First-principles data

Compound  Symmetry  Case  Theory  E_vac − E_CBM [eV]
AlB2P3  P3m1  (11-20) surface, 8.5 Å film  HSEsol  4.6
rhombohedral PbCdSSe  R3m, rhombohedral  (112̄0)-oriented surface, 4.1 Å thick film  optB86b-vdW  3.4
trigonal ordered ZnS₀.₅Se₀.₅  P3m1, trigonal  (112̄0)-oriented surface, 7.8 Å thick film  DFT-LDA  3.9
monoclinic GaAl₅P₂As₄  Cm, monoclinic  (010)-oriented surface, 18.0 Å thick film  HSE06@PBE  4.0